Simulation summary

[r²SCAN+SOC] BaAg2In2 [P4/nmm], (100) surface, 7.2-Å-thick slab (remark: doubtful: it includes the strain energy of another functional's geometry): surface energy = 0.7 J/m2
[DFT-PBEsol] BaMg2Bi2 [I4/mmm], (101) surface, 17.6 Å film: electron affinity = 3.9 eV
[TM] Hf3Mo2Pd [Cmmm], (010) surface, 20.6-Å-thick slab (remark: doubtful: it includes the strain energy of another functional's geometry): surface energy = 2.9 J/m2
[DFT-HSE06] Ru2Al11Pb [Imm2], close pair: density of states within about 0.4 eV of the Fermi level = 0.289 states/eV per atom
[DFT-HSE06] ScIrAu2 [P4/mmm], Hf substituting for Sc, 1 in 8: density of states within about 0.4 eV of the Fermi level = 0.148 states/eV per atom
[DFT-r2SCAN] La9Ga4 [I4/m], (101) surface, 14.0-Å-thick slab: work function = 2.7 eV
[LDA+SOC] UMoC2 [Pnma], (001) surface, 11.0-Å-thick slab: calculated band gap = 0.0 eV
[DFT-PBEsol] YRuSi [P4/nmm], neutral Ru interstitial, 24-atom cell: density of states within about 0.4 eV of the Fermi level = 0.650 states/eV per atom
[DFT-PBEsol] Rb2HgO2 [I4/mmm], (110) surface, 5.8 Å film: calculated smallest direct gap = 2.199 eV
[DFT-PBEsol] UCo2Ge2 [Cmmm], Sb substituting for Ge (site 1 of 2), 1 in 12: lattice constant a = 5.674 Å, lattice constant b = 5.663 Å, lattice constant c = 9.592 Å, mean distance from the doped site to its 5 nearest neighbours = 2.481 Å, change in volume per atom = 1.805 %
[DFT-HSE06] Au14AgAl [P4/mmm], neutral Au vacancy (site 4 of 5), cell size N_atoms = 32: density of states within about 0.4 eV of the Fermi level = 0.238 states/eV per atom
[DFT (LDA)] Ca2LaCu [P4mm], (110) surface, 10.2 Å film: work function = 2.9 eV